Compound, Space group, Case, Functional, Electron affinity [eV]
FMgNaO4S (100) surface, C2/c, "O termination above O and NaMgSF, from the bulk band edges", r²SCAN, 1.07
CuHPO4, R-3, "(10-11) surface, ending in CuHO2 over O and O, from the bulk band edges", HSE, 4.62
CdSe4Zn3 (110) surface, P-43m, "Se termination above 2 Zn, from the bulk band edges", r²SCAN, 4.43
HfMgO3 (01-12) surface, R-3, "2 O termination above MgHf, from the bulk band edges", r²SCAN, 0.82
β-AlCaF5 (10-4) surface, -, "2 F termination above CaAlF, from the bulk band edges", r²SCAN, 0.54
O5PdSe2 (110) surface, C2/c, "SeO termination above 2 O, from the bulk band edges", HSE, 3.35
CuInSTe (11-1) surface, Cc, "Cu termination above Te, from the bulk band edges", r2SCAN+rVV10, 4.58
BaO4Y2 (111) surface, Fd-3m, "half a layer of Y termination above Ba, from the bulk band edges", HSE, -2.15